Relaxed structures from a DFT study of these cases:
- a 2-atom Pt cluster on bare TiC(100)
- a single Pt adatom on bare TiC(100)
- a 3-atom Pt cluster on bare TiC(100)
- a 4-atom Pt cluster on bare TiC(100)
- a 5-atom Pt cluster on bare TiC(100)
- a 6-atom Pt cluster on bare TiC(100)

They can include metastable forms and reference structures, such as a clean host or a free molecule. Learned potentials proposed many of the starting structures, and made any amorphous part.

A slab (C52PtTi52), relaxed in r2SCAN+rVV10 with the first 52 atoms held:
105
Lattice="11.0156 0 0 0 11.0156 0 0 0 25" pbc="T T F"
C 0 0 2
Ti 2.118 0.424 2
C 4.237 0.847 2
Ti 6.355 1.271 2
C 8.474 1.695 2
Ti 10.592 2.118 2
C 1.695 2.542 2
Ti 3.813 2.966 2
C 5.932 3.389 2
Ti 8.05 3.813 2
C 10.168 4.237 2
Ti 1.271 4.66 2
C 3.389 5.084 2
Ti 5.508 5.508 2
C 7.626 5.932 2
Ti 9.745 6.355 2
C 0.847 6.779 2
Ti 2.966 7.202 2
C 5.084 7.626 2
Ti 7.202 8.05 2
C 9.321 8.474 2
Ti 0.424 8.897 2
C 2.542 9.321 2
Ti 4.66 9.745 2
C 6.779 10.168 2
Ti 8.897 10.592 2
Ti 0 0 4.16
C 2.118 0.424 4.16
Ti 4.237 0.847 4.16
C 6.355 1.271 4.16
Ti 8.474 1.695 4.16
C 10.592 2.118 4.16
Ti 1.695 2.542 4.16
C 3.813 2.966 4.16
Ti 5.932 3.389 4.16
C 8.05 3.813 4.16
Ti 10.168 4.237 4.16
C 1.271 4.66 4.16
Ti 3.389 5.084 4.16
C 5.508 5.508 4.16
Ti 7.626 5.932 4.16
C 9.745 6.355 4.16
Ti 0.847 6.779 4.16
C 2.966 7.202 4.16
Ti 5.084 7.626 4.16
C 7.202 8.05 4.16
Ti 9.321 8.474 4.16
C 0.424 8.897 4.16
Ti 2.542 9.321 4.16
C 4.66 9.745 4.16
Ti 6.779 10.168 4.16
C 8.897 10.592 4.16
C 0.006 0.002 6.324
Ti 2.119 0.424 6.293
C 4.236 0.848 6.316
Ti 6.354 1.273 6.297
C 8.472 1.701 6.324
Ti 10.594 2.119 6.298
C 1.695 2.544 6.316
Ti 3.812 2.967 6.293
C 5.93 3.39 6.316
Ti 8.05 3.814 6.294
C 10.169 4.238 6.316
Ti 1.272 4.661 6.292
C 3.389 5.084 6.315
Ti 5.506 5.507 6.292
C 7.625 5.93 6.316
Ti 9.745 6.354 6.293
C 0.849 6.779 6.316
Ti 2.966 7.201 6.292
C 5.084 7.625 6.316
Ti 7.2 8.049 6.297
C 9.322 8.467 6.324
Ti 0.425 8.895 6.298
C 2.543 9.32 6.316
Ti 4.659 9.744 6.293
C 6.772 10.167 6.324
Ti 8.897 10.592 6.331
Ti 0.041 0.008 8.418
Ti 4.233 0.854 8.395
Ti 8.466 1.736 8.418
Ti 1.697 2.551 8.394
Ti 5.922 3.392 8.394
Ti 10.175 4.241 8.395
Ti 3.389 5.084 8.395
Ti 7.619 5.928 8.395
Ti 0.857 6.777 8.394
Ti 5.082 7.617 8.394
Ti 9.329 8.432 8.418
Ti 2.546 9.314 8.395
Ti 6.737 10.16 8.418
C 8.897 10.592 8.409
C 2.117 0.425 8.498
C 6.337 1.28 8.501
C 10.601 2.137 8.5
C 3.81 2.968 8.499
C 8.049 3.812 8.497
C 1.274 4.663 8.499
C 5.505 5.505 8.499
C 9.746 6.356 8.498
C 2.969 7.2 8.499
C 7.193 8.032 8.501
C 0.442 8.888 8.501
C 4.661 9.743 8.497
Pt 8.904 10.595 10.316

A slab (C52PtTi52), relaxed in RPBE with the first 52 atoms held:
105
Lattice="11.0156 0 0 0 11.0156 0 0 0 25" pbc="T T F"
C 0 0 2
Ti 2.118 0.424 2
C 4.237 0.847 2
Ti 6.355 1.271 2
C 8.474 1.695 2
Ti 10.592 2.118 2
C 1.695 2.542 2
Ti 3.813 2.966 2
C 5.932 3.389 2
Ti 8.05 3.813 2
C 10.168 4.237 2
Ti 1.271 4.66 2
C 3.389 5.084 2
Ti 5.508 5.508 2
C 7.626 5.932 2
Ti 9.745 6.355 2
C 0.847 6.779 2
Ti 2.966 7.202 2
C 5.084 7.626 2
Ti 7.202 8.05 2
C 9.321 8.474 2
Ti 0.424 8.897 2
C 2.542 9.321 2
Ti 4.66 9.745 2
C 6.779 10.168 2
Ti 8.897 10.592 2
Ti 0 0 4.16
C 2.118 0.424 4.16
Ti 4.237 0.847 4.16
C 6.355 1.271 4.16
Ti 8.474 1.695 4.16
C 10.592 2.118 4.16
Ti 1.695 2.542 4.16
C 3.813 2.966 4.16
Ti 5.932 3.389 4.16
C 8.05 3.813 4.16
Ti 10.168 4.237 4.16
C 1.271 4.66 4.16
Ti 3.389 5.084 4.16
C 5.508 5.508 4.16
Ti 7.626 5.932 4.16
C 9.745 6.355 4.16
Ti 0.847 6.779 4.16
C 2.966 7.202 4.16
Ti 5.084 7.626 4.16
C 7.202 8.05 4.16
Ti 9.321 8.474 4.16
C 0.424 8.897 4.16
Ti 2.542 9.321 4.16
C 4.66 9.745 4.16
Ti 6.779 10.168 4.16
C 8.897 10.592 4.16
Ti 2.119 0.424 6.318
C 4.235 0.848 6.345
Ti 6.354 1.273 6.322
Ti 10.594 2.119 6.322
C 1.695 2.543 6.344
Ti 3.813 2.967 6.317
C 5.93 3.39 6.344
Ti 8.05 3.814 6.318
C 10.169 4.239 6.345
Ti 1.273 4.661 6.317
C 3.389 5.084 6.344
Ti 5.506 5.507 6.317
C 7.625 5.93 6.345
Ti 9.745 6.354 6.318
C 0.849 6.778 6.344
Ti 2.966 7.201 6.317
C 5.084 7.625 6.344
Ti 7.2 8.049 6.322
Ti 0.425 8.895 6.323
C 2.544 9.32 6.345
Ti 4.659 9.744 6.318
C 0.005 0.001 6.354
C 8.472 1.7 6.354
C 9.322 8.469 6.354
C 6.774 10.167 6.354
Ti 8.897 10.592 6.361
Ti 4.233 0.855 8.448
Ti 1.698 2.551 8.447
Ti 5.923 3.393 8.447
Ti 10.175 4.24 8.448
Ti 3.389 5.084 8.45
Ti 7.619 5.928 8.448
Ti 0.856 6.776 8.447
Ti 5.081 7.618 8.447
Ti 2.546 9.314 8.448
Ti 0.043 0.008 8.473
Ti 8.466 1.737 8.473
Ti 9.329 8.431 8.473
Ti 6.736 10.16 8.472
C 8.897 10.592 8.491
C 2.119 0.425 8.569
C 6.337 1.28 8.572
C 10.601 2.136 8.572
C 3.81 2.969 8.571
C 8.049 3.814 8.569
C 1.274 4.663 8.571
C 5.505 5.505 8.571
C 9.746 6.354 8.569
C 2.969 7.199 8.571
C 7.193 8.032 8.572
C 0.442 8.888 8.572
C 4.66 9.743 8.569
Pt 8.903 10.594 10.424

A slab (C52PtTi52), relaxed in PBEsol with the first 52 atoms held:
105
Lattice="11.0156 0 0 0 11.0156 0 0 0 25" pbc="T T F"
C 0 0 2
Ti 2.118 0.424 2
C 4.237 0.847 2
Ti 6.355 1.271 2
C 8.474 1.695 2
Ti 10.592 2.118 2
C 1.695 2.542 2
Ti 3.813 2.966 2
C 5.932 3.389 2
Ti 8.05 3.813 2
C 10.168 4.237 2
Ti 1.271 4.66 2
C 3.389 5.084 2
Ti 5.508 5.508 2
C 7.626 5.932 2
Ti 9.745 6.355 2
C 0.847 6.779 2
Ti 2.966 7.202 2
C 5.084 7.626 2
Ti 7.202 8.05 2
C 9.321 8.474 2
Ti 0.424 8.897 2
C 2.542 9.321 2
Ti 4.66 9.745 2
C 6.779 10.168 2
Ti 8.897 10.592 2
Ti 0 0 4.16
C 2.118 0.424 4.16
Ti 4.237 0.847 4.16
C 6.355 1.271 4.16
Ti 8.474 1.695 4.16
C 10.592 2.118 4.16
Ti 1.695 2.542 4.16
C 3.813 2.966 4.16
Ti 5.932 3.389 4.16
C 8.05 3.813 4.16
Ti 10.168 4.237 4.16
C 1.271 4.66 4.16
Ti 3.389 5.084 4.16
C 5.508 5.508 4.16
Ti 7.626 5.932 4.16
C 9.745 6.355 4.16
Ti 0.847 6.779 4.16
C 2.966 7.202 4.16
Ti 5.084 7.626 4.16
C 7.202 8.05 4.16
Ti 9.321 8.474 4.16
C 0.424 8.897 4.16
Ti 2.542 9.321 4.16
C 4.66 9.745 4.16
Ti 6.779 10.168 4.16
C 8.897 10.592 4.16
C 0.006 0.002 6.3
Ti 2.12 0.424 6.271
C 4.235 0.848 6.292
Ti 6.354 1.274 6.275
C 8.472 1.701 6.3
Ti 10.595 2.12 6.275
C 1.695 2.544 6.291
Ti 3.813 2.967 6.27
C 5.93 3.39 6.291
Ti 8.05 3.815 6.271
C 10.169 4.239 6.292
Ti 1.273 4.661 6.27
C 3.389 5.084 6.29
Ti 5.506 5.507 6.27
C 7.625 5.93 6.292
Ti 9.745 6.354 6.271
C 0.849 6.778 6.291
Ti 2.966 7.201 6.27
C 5.084 7.625 6.291
Ti 7.2 8.049 6.275
C 9.322 8.468 6.3
Ti 0.425 8.895 6.275
C 2.544 9.32 6.292
Ti 4.659 9.744 6.271
C 6.773 10.167 6.3
Ti 8.897 10.592 6.305
Ti 1.698 2.551 8.35
Ti 5.923 3.392 8.35
Ti 0.856 6.776 8.35
Ti 5.081 7.618 8.35
Ti 0.042 0.008 8.374
Ti 4.233 0.854 8.351
Ti 8.466 1.737 8.374
Ti 10.175 4.24 8.351
Ti 3.389 5.084 8.352
Ti 7.619 5.928 8.351
Ti 9.329 8.431 8.374
Ti 2.546 9.314 8.351
Ti 6.737 10.16 8.373
C 8.897 10.592 8.368
C 2.119 0.425 8.459
C 6.337 1.28 8.464
C 10.601 2.137 8.464
C 3.81 2.969 8.461
C 8.048 3.813 8.459
C 1.274 4.663 8.461
C 5.505 5.505 8.461
C 9.746 6.355 8.459
C 2.969 7.199 8.461
C 7.193 8.032 8.464
C 0.442 8.888 8.464
C 4.66 9.743 8.459
Pt 8.903 10.594 10.261

A slab (C52Pt2Ti52), relaxed in r2SCAN+rVV10 with the first 52 atoms held:
106
Lattice="11.0156 0 0 0 11.0156 0 0 0 25" pbc="T T F"
C 0 0 2
Ti 2.118 0.424 2
C 4.237 0.847 2
Ti 6.355 1.271 2
C 8.474 1.695 2
Ti 10.592 2.118 2
C 1.695 2.542 2
Ti 3.813 2.966 2
C 5.932 3.389 2
Ti 8.05 3.813 2
C 10.168 4.237 2
Ti 1.271 4.66 2
C 3.389 5.084 2
Ti 5.508 5.508 2
C 7.626 5.932 2
Ti 9.745 6.355 2
C 0.847 6.779 2
Ti 2.966 7.202 2
C 5.084 7.626 2
Ti 7.202 8.05 2
C 9.321 8.474 2
Ti 0.424 8.897 2
C 2.542 9.321 2
Ti 4.66 9.745 2
C 6.779 10.168 2
Ti 8.897 10.592 2
Ti 0 0 4.16
C 2.118 0.424 4.16
Ti 4.237 0.847 4.16
C 6.355 1.271 4.16
Ti 8.474 1.695 4.16
C 10.592 2.118 4.16
Ti 1.695 2.542 4.16
C 3.813 2.966 4.16
Ti 5.932 3.389 4.16
C 8.05 3.813 4.16
Ti 10.168 4.237 4.16
C 1.271 4.66 4.16
Ti 3.389 5.084 4.16
C 5.508 5.508 4.16
Ti 7.626 5.932 4.16
C 9.745 6.355 4.16
Ti 0.847 6.779 4.16
C 2.966 7.202 4.16
Ti 5.084 7.626 4.16
C 7.202 8.05 4.16
Ti 9.321 8.474 4.16
C 0.424 8.897 4.16
Ti 2.542 9.321 4.16
C 4.66 9.745 4.16
Ti 6.779 10.168 4.16
C 8.897 10.592 4.16
C 0 0 6.316
Ti 2.115 0.426 6.295
C 4.228 0.852 6.326
Ti 6.355 1.271 6.333
C 8.478 1.697 6.326
Ti 10.592 2.121 6.29
C 1.69 2.544 6.315
Ti 3.81 2.97 6.295
C 5.93 3.395 6.327
Ti 8.052 3.814 6.295
C 10.168 4.238 6.313
Ti 1.268 4.662 6.289
C 3.386 5.084 6.315
Ti 5.508 5.508 6.292
C 7.629 5.932 6.315
Ti 9.748 6.354 6.289
C 0.848 6.777 6.313
Ti 2.963 7.201 6.295
C 5.086 7.62 6.327
Ti 7.205 8.046 6.295
C 9.326 8.472 6.315
Ti 0.424 8.895 6.29
C 2.538 9.319 6.326
Ti 4.66 9.745 6.333
C 6.788 10.163 6.326
Ti 8.901 10.589 6.295
Ti 0 0 8.393
Ti 4.17 0.89 8.433
C 6.373 1.3 8.429
Ti 8.52 1.714 8.412
Ti 1.678 2.555 8.391
Ti 5.931 3.437 8.414
Ti 10.17 4.246 8.393
Ti 3.372 5.082 8.392
Ti 7.644 5.934 8.392
Ti 0.846 6.769 8.393
Ti 5.084 7.578 8.414
Ti 9.338 8.461 8.391
Ti 2.496 9.301 8.412
C 4.642 9.716 8.429
Ti 6.845 10.126 8.433
C 2.099 0.436 8.494
C 10.588 2.123 8.494
C 3.79 2.975 8.495
C 8.061 3.833 8.505
C 1.265 4.661 8.497
C 5.508 5.508 8.495
C 9.751 6.355 8.497
C 2.954 7.183 8.505
C 7.226 8.04 8.495
C 0.427 8.892 8.494
C 8.916 10.58 8.494
Pt 6.252 1.127 10.333
Pt 4.764 9.892 10.333

A slab (C52Pt2Ti52, net moment 1.2 μB), relaxed in r2SCAN+rVV10 with the first 52 atoms held:
106
Lattice="11.0156 0 0 0 11.0156 0 0 0 25" pbc="T T F"
C 0 0 2
Ti 2.118 0.424 2
C 4.237 0.847 2
Ti 6.355 1.271 2
C 8.474 1.695 2
Ti 10.592 2.118 2
C 1.695 2.542 2
Ti 3.813 2.966 2
C 5.932 3.389 2
Ti 8.05 3.813 2
C 10.168 4.237 2
Ti 1.271 4.66 2
C 3.389 5.084 2
Ti 5.508 5.508 2
C 7.626 5.932 2
Ti 9.745 6.355 2
C 0.847 6.779 2
Ti 2.966 7.202 2
C 5.084 7.626 2
Ti 7.202 8.05 2
C 9.321 8.474 2
Ti 0.424 8.897 2
C 2.542 9.321 2
Ti 4.66 9.745 2
C 6.779 10.168 2
Ti 8.897 10.592 2
Ti 0 0 4.16
C 2.118 0.424 4.16
Ti 4.237 0.847 4.16
C 6.355 1.271 4.16
Ti 8.474 1.695 4.16
C 10.592 2.118 4.16
Ti 1.695 2.542 4.16
C 3.813 2.966 4.16
Ti 5.932 3.389 4.16
C 8.05 3.813 4.16
Ti 10.168 4.237 4.16
C 1.271 4.66 4.16
Ti 3.389 5.084 4.16
C 5.508 5.508 4.16
Ti 7.626 5.932 4.16
C 9.745 6.355 4.16
Ti 0.847 6.779 4.16
C 2.966 7.202 4.16
Ti 5.084 7.626 4.16
C 7.202 8.05 4.16
Ti 9.321 8.474 4.16
C 0.424 8.897 4.16
Ti 2.542 9.321 4.16
C 4.66 9.745 4.16
Ti 6.779 10.168 4.16
C 8.897 10.592 4.16
C 11.014 0.001 6.317
Ti 2.119 0.422 6.298
C 4.237 0.85 6.318
Ti 6.356 1.273 6.294
C 8.474 1.695 6.315
Ti 10.591 2.116 6.295
C 1.694 2.54 6.318
Ti 3.813 2.967 6.298
C 5.933 3.389 6.316
Ti 8.052 3.812 6.295
C 10.168 4.236 6.317
Ti 1.272 4.66 6.304
C 3.391 5.078 6.324
Ti 5.508 5.509 6.304
C 7.628 5.931 6.318
Ti 9.746 6.355 6.298
C 0.841 6.777 6.323
Ti 2.966 7.202 6.315
C 5.09 7.628 6.324
Ti 7.201 8.05 6.298
C 9.319 8.474 6.318
Ti 0.423 8.896 6.304
C 2.54 9.327 6.323
Ti 4.66 9.745 6.304
C 6.78 10.169 6.316
Ti 8.895 10.593 6.295
Ti 11.006 0.001 8.397
Ti 4.244 0.853 8.4
Ti 8.474 1.695 8.399
Ti 1.688 2.536 8.4
Ti 5.941 3.389 8.397
Ti 10.168 4.227 8.397
Ti 3.397 5.048 8.428
Ti 7.632 5.925 8.4
Ti 0.811 6.771 8.429
C 2.966 7.202 8.397
Ti 5.12 7.634 8.428
Ti 9.315 8.48 8.4
Ti 2.534 9.357 8.429
Ti 6.78 10.178 8.397
C 2.117 0.423 8.497
C 6.359 1.273 8.495
C 10.588 2.117 8.495
C 3.814 2.967 8.496
C 8.052 3.809 8.495
C 1.258 4.639 8.49
C 5.528 5.495 8.49
C 9.745 6.354 8.497
C 7.201 8.051 8.496
C 0.402 8.91 8.49
C 4.673 9.766 8.49
C 8.895 10.596 8.495
Pt 2.951 7.217 10.326
Pt 2.966 7.208 12.683

A slab (C52Pt2Ti52, net moment 1.2 μB), relaxed in r2SCAN+rVV10 with the first 52 atoms held:
106
Lattice="11.0156 0 0 0 11.0156 0 0 0 25" pbc="T T F"
C 0 0 2
Ti 2.118 0.424 2
C 4.237 0.847 2
Ti 6.355 1.271 2
C 8.474 1.695 2
Ti 10.592 2.118 2
C 1.695 2.542 2
Ti 3.813 2.966 2
C 5.932 3.389 2
Ti 8.05 3.813 2
C 10.168 4.237 2
Ti 1.271 4.66 2
C 3.389 5.084 2
Ti 5.508 5.508 2
C 7.626 5.932 2
Ti 9.745 6.355 2
C 0.847 6.779 2
Ti 2.966 7.202 2
C 5.084 7.626 2
Ti 7.202 8.05 2
C 9.321 8.474 2
Ti 0.424 8.897 2
C 2.542 9.321 2
Ti 4.66 9.745 2
C 6.779 10.168 2
Ti 8.897 10.592 2
Ti 0 0 4.16
C 2.118 0.424 4.16
Ti 4.237 0.847 4.16
C 6.355 1.271 4.16
Ti 8.474 1.695 4.16
C 10.592 2.118 4.16
Ti 1.695 2.542 4.16
C 3.813 2.966 4.16
Ti 5.932 3.389 4.16
C 8.05 3.813 4.16
Ti 10.168 4.237 4.16
C 1.271 4.66 4.16
Ti 3.389 5.084 4.16
C 5.508 5.508 4.16
Ti 7.626 5.932 4.16
C 9.745 6.355 4.16
Ti 0.847 6.779 4.16
C 2.966 7.202 4.16
Ti 5.084 7.626 4.16
C 7.202 8.05 4.16
Ti 9.321 8.474 4.16
C 0.424 8.897 4.16
Ti 2.542 9.321 4.16
C 4.66 9.745 4.16
Ti 6.779 10.168 4.16
C 8.897 10.592 4.16
C 0.003 -0.001 6.319
Ti 2.12 0.424 6.299
C 4.231 0.846 6.324
Ti 6.355 1.27 6.317
C 8.48 1.696 6.324
Ti 10.591 2.118 6.298
C 1.693 2.542 6.319
Ti 3.812 2.964 6.305
C 5.93 3.396 6.324
Ti 8.05 3.815 6.303
C 10.169 4.238 6.317
Ti 1.268 4.661 6.295
C 3.388 5.085 6.317
Ti 5.508 5.508 6.298
C 7.627 5.933 6.319
Ti 9.745 6.358 6.295
C 0.847 6.778 6.316
Ti 2.965 7.2 6.295
C 5.084 7.623 6.319
Ti 7.202 8.052 6.299
C 9.322 8.473 6.317
Ti 0.427 8.896 6.295
C 2.541 9.319 6.317
Ti 4.662 9.746 6.308
C 6.781 10.162 6.323
Ti 8.897 10.592 6.306
Ti 4.199 0.84 8.433
C 6.361 1.285 8.402
Ti 8.509 1.704 8.424
Ti 1.688 2.549 8.401
Ti 5.924 3.426 8.422
Ti 10.168 4.246 8.397
Ti 3.379 5.084 8.396
Ti 7.632 5.938 8.4
Ti 0.847 6.778 8.399
Ti 5.076 7.62 8.4
Ti 9.331 8.472 8.397
Ti 2.542 9.31 8.397
Ti 6.788 10.13 8.435
Ti 0.006 11.008 8.4
C 2.118 0.423 8.497
C 10.59 2.119 8.495
C 3.792 2.979 8.49
C 8.061 3.831 8.493
C 1.269 4.663 8.495
C 5.507 5.505 8.495
C 9.748 6.356 8.495
C 2.961 7.199 8.495
C 7.204 8.049 8.497
C 0.424 8.892 8.494
C 4.644 9.717 8.484
C 8.919 10.577 8.489
Pt 6.296 1.136 10.326
Pt 6.166 0.818 12.655

A slab (C52Pt2Ti52), relaxed in RPBE with the first 52 atoms held:
106
Lattice="11.0156 0 0 0 11.0156 0 0 0 25" pbc="T T F"
C 0 0 2
Ti 2.118 0.424 2
C 4.237 0.847 2
Ti 6.355 1.271 2
C 8.474 1.695 2
Ti 10.592 2.118 2
C 1.695 2.542 2
Ti 3.813 2.966 2
C 5.932 3.389 2
Ti 8.05 3.813 2
C 10.168 4.237 2
Ti 1.271 4.66 2
C 3.389 5.084 2
Ti 5.508 5.508 2
C 7.626 5.932 2
Ti 9.745 6.355 2
C 0.847 6.779 2
Ti 2.966 7.202 2
C 5.084 7.626 2
Ti 7.202 8.05 2
C 9.321 8.474 2
Ti 0.424 8.897 2
C 2.542 9.321 2
Ti 4.66 9.745 2
C 6.779 10.168 2
Ti 8.897 10.592 2
Ti 0 0 4.16
C 2.118 0.424 4.16
Ti 4.237 0.847 4.16
C 6.355 1.271 4.16
Ti 8.474 1.695 4.16
C 10.592 2.118 4.16
Ti 1.695 2.542 4.16
C 3.813 2.966 4.16
Ti 5.932 3.389 4.16
C 8.05 3.813 4.16
Ti 10.168 4.237 4.16
C 1.271 4.66 4.16
Ti 3.389 5.084 4.16
C 5.508 5.508 4.16
Ti 7.626 5.932 4.16
C 9.745 6.355 4.16
Ti 0.847 6.779 4.16
C 2.966 7.202 4.16
Ti 5.084 7.626 4.16
C 7.202 8.05 4.16
Ti 9.321 8.474 4.16
C 0.424 8.897 4.16
Ti 2.542 9.321 4.16
C 4.66 9.745 4.16
Ti 6.779 10.168 4.16
C 8.897 10.592 4.16
C 0 0 6.343
Ti 2.115 0.426 6.321
Ti 10.592 2.12 6.315
C 1.691 2.544 6.342
Ti 3.81 2.97 6.321
Ti 8.052 3.814 6.32
C 10.168 4.238 6.341
Ti 1.268 4.662 6.314
C 3.387 5.084 6.342
Ti 5.508 5.508 6.317
C 7.629 5.932 6.342
Ti 9.747 6.353 6.314
C 0.847 6.778 6.341
Ti 2.963 7.202 6.32
Ti 7.205 8.046 6.321
C 9.325 8.472 6.342
Ti 0.423 8.895 6.315
Ti 8.9 10.589 6.321
C 4.231 0.85 6.36
Ti 6.355 1.27 6.362
C 8.477 1.696 6.354
C 5.93 3.394 6.356
C 5.086 7.622 6.356
C 2.539 9.32 6.354
Ti 4.661 9.746 6.362
C 6.785 10.165 6.36
Ti 0 0 8.444
Ti 1.679 2.554 8.442
Ti 10.171 4.245 8.445
Ti 3.373 5.083 8.444
Ti 7.643 5.932 8.444
Ti 0.845 6.77 8.445
Ti 9.337 8.461 8.442
Ti 4.174 0.889 8.493
C 6.373 1.298 8.514
Ti 8.52 1.712 8.464
Ti 5.931 3.437 8.467
Ti 5.085 7.579 8.467
Ti 2.495 9.303 8.464
C 4.643 9.717 8.516
Ti 6.842 10.127 8.493
C 2.098 0.435 8.563
C 10.59 2.124 8.566
C 3.79 2.977 8.564
C 8.061 3.832 8.576
C 1.264 4.661 8.569
C 5.508 5.508 8.566
C 9.751 6.354 8.569
C 2.954 7.183 8.577
C 7.226 8.038 8.564
C 0.425 8.892 8.566
C 8.918 10.58 8.563
Pt 6.263 1.144 10.447
Pt 4.751 9.871 10.448

A slab (C52Pt2Ti52), relaxed in PBEsol with the first 52 atoms held:
106
Lattice="11.0156 0 0 0 11.0156 0 0 0 25" pbc="T T F"
C 0 0 2
Ti 2.118 0.424 2
C 4.237 0.847 2
Ti 6.355 1.271 2
C 8.474 1.695 2
Ti 10.592 2.118 2
C 1.695 2.542 2
Ti 3.813 2.966 2
C 5.932 3.389 2
Ti 8.05 3.813 2
C 10.168 4.237 2
Ti 1.271 4.66 2
C 3.389 5.084 2
Ti 5.508 5.508 2
C 7.626 5.932 2
Ti 9.745 6.355 2
C 0.847 6.779 2
Ti 2.966 7.202 2
C 5.084 7.626 2
Ti 7.202 8.05 2
C 9.321 8.474 2
Ti 0.424 8.897 2
C 2.542 9.321 2
Ti 4.66 9.745 2
C 6.779 10.168 2
Ti 8.897 10.592 2
Ti 0 0 4.16
C 2.118 0.424 4.16
Ti 4.237 0.847 4.16
C 6.355 1.271 4.16
Ti 8.474 1.695 4.16
C 10.592 2.118 4.16
Ti 1.695 2.542 4.16
C 3.813 2.966 4.16
Ti 5.932 3.389 4.16
C 8.05 3.813 4.16
Ti 10.168 4.237 4.16
C 1.271 4.66 4.16
Ti 3.389 5.084 4.16
C 5.508 5.508 4.16
Ti 7.626 5.932 4.16
C 9.745 6.355 4.16
Ti 0.847 6.779 4.16
C 2.966 7.202 4.16
Ti 5.084 7.626 4.16
C 7.202 8.05 4.16
Ti 9.321 8.474 4.16
C 0.424 8.897 4.16
Ti 2.542 9.321 4.16
C 4.66 9.745 4.16
Ti 6.779 10.168 4.16
C 8.897 10.592 4.16
C 0 0 6.29
Ti 2.114 0.427 6.272
C 4.228 0.853 6.302
Ti 6.355 1.271 6.306
C 8.478 1.697 6.3
Ti 10.592 2.121 6.268
C 1.69 2.545 6.289
Ti 3.81 2.971 6.272
C 5.93 3.395 6.302
Ti 8.053 3.814 6.273
C 10.168 4.238 6.288
Ti 1.268 4.662 6.267
C 3.386 5.084 6.29
Ti 5.508 5.508 6.27
C 7.629 5.932 6.29
Ti 9.748 6.353 6.267
C 0.847 6.777 6.288
Ti 2.963 7.201 6.273
C 5.086 7.62 6.301
Ti 7.206 8.045 6.272
C 9.325 8.471 6.289
Ti 0.423 8.895 6.268
C 2.537 9.319 6.3
Ti 4.66 9.745 6.307
C 6.788 10.163 6.302
Ti 8.902 10.589 6.272
Ti 0 0 8.349
Ti 1.679 2.555 8.346
Ti 10.171 4.246 8.349
Ti 3.373 5.083 8.349
Ti 7.643 5.933 8.349
Ti 0.845 6.77 8.349
Ti 9.337 8.461 8.346
Ti 4.17 0.891 8.39
C 6.377 1.304 8.39
Ti 8.521 1.713 8.366
Ti 5.931 3.438 8.369
Ti 5.085 7.578 8.369
Ti 2.494 9.303 8.366
C 4.639 9.712 8.391
Ti 6.846 10.125 8.39
C 2.098 0.435 8.457
C 10.59 2.124 8.458
C 3.79 2.977 8.458
C 8.061 3.832 8.469
C 1.265 4.661 8.46
C 5.508 5.508 8.458
C 9.751 6.354 8.46
C 2.955 7.184 8.469
C 7.226 8.039 8.458
C 0.426 8.891 8.458
C 8.917 10.581 8.457
Pt 6.242 1.111 10.279
Pt 4.774 9.906 10.281

A slab (C52Pt2Ti52, net moment 0.7 μB), relaxed in RPBE with the first 52 atoms held:
106
Lattice="11.0156 0 0 0 11.0156 0 0 0 25" pbc="T T F"
C 0 0 2
Ti 2.118 0.424 2
C 4.237 0.847 2
Ti 6.355 1.271 2
C 8.474 1.695 2
Ti 10.592 2.118 2
C 1.695 2.542 2
Ti 3.813 2.966 2
C 5.932 3.389 2
Ti 8.05 3.813 2
C 10.168 4.237 2
Ti 1.271 4.66 2
C 3.389 5.084 2
Ti 5.508 5.508 2
C 7.626 5.932 2
Ti 9.745 6.355 2
C 0.847 6.779 2
Ti 2.966 7.202 2
C 5.084 7.626 2
Ti 7.202 8.05 2
C 9.321 8.474 2
Ti 0.424 8.897 2
C 2.542 9.321 2
Ti 4.66 9.745 2
C 6.779 10.168 2
Ti 8.897 10.592 2
Ti 0 0 4.16
C 2.118 0.424 4.16
Ti 4.237 0.847 4.16
C 6.355 1.271 4.16
Ti 8.474 1.695 4.16
C 10.592 2.118 4.16
Ti 1.695 2.542 4.16
C 3.813 2.966 4.16
Ti 5.932 3.389 4.16
C 8.05 3.813 4.16
Ti 10.168 4.237 4.16
C 1.271 4.66 4.16
Ti 3.389 5.084 4.16
C 5.508 5.508 4.16
Ti 7.626 5.932 4.16
C 9.745 6.355 4.16
Ti 0.847 6.779 4.16
C 2.966 7.202 4.16
Ti 5.084 7.626 4.16
C 7.202 8.05 4.16
Ti 9.321 8.474 4.16
C 0.424 8.897 4.16
Ti 2.542 9.321 4.16
C 4.66 9.745 4.16
Ti 6.779 10.168 4.16
C 8.897 10.592 4.16
C 0.002 0 6.346
Ti 2.12 0.424 6.324
Ti 10.59 2.118 6.325
C 1.692 2.542 6.346
Ti 3.814 2.965 6.332
Ti 8.049 3.813 6.331
C 10.169 4.238 6.344
Ti 1.269 4.661 6.32
C 3.388 5.084 6.344
Ti 5.508 5.506 6.325
C 7.626 5.934 6.346
Ti 9.746 6.357 6.32
C 0.847 6.779 6.343
Ti 2.965 7.2 6.32
C 5.084 7.624 6.346
Ti 7.202 8.052 6.324
C 9.322 8.473 6.344
Ti 0.425 8.896 6.32
C 2.542 9.32 6.344
Ti 4.661 9.745 6.331
Ti 8.897 10.593 6.331
C 4.231 0.846 6.354
Ti 6.355 1.271 6.356
C 8.479 1.696 6.354
C 5.93 3.395 6.354
C 6.781 10.163 6.354
Ti 10.17 4.246 8.448
Ti 3.38 5.086 8.448
Ti 9.33 8.472 8.448
Ti 2.54 9.312 8.448
Ti 4.202 0.84 8.486
C 6.356 1.269 8.48
Ti 8.508 1.702 8.488
Ti 1.688 2.549 8.452
Ti 5.924 3.425 8.489
Ti 7.633 5.938 8.452
Ti 0.847 6.779 8.451
Ti 5.077 7.619 8.451
Ti 6.785 10.133 8.485
Ti 0.007 11.009 8.452
C 2.118 0.422 8.569
C 10.592 2.12 8.569
C 3.79 2.979 8.56
C 8.064 3.837 8.558
C 1.269 4.665 8.568
C 5.506 5.508 8.568
C 9.749 6.358 8.568
C 2.961 7.2 8.568
C 7.204 8.05 8.569
C 0.426 8.893 8.568
C 4.647 9.721 8.559
C 8.919 10.579 8.56
Pt 6.355 1.292 10.435
Pt 6.364 1.362 12.835
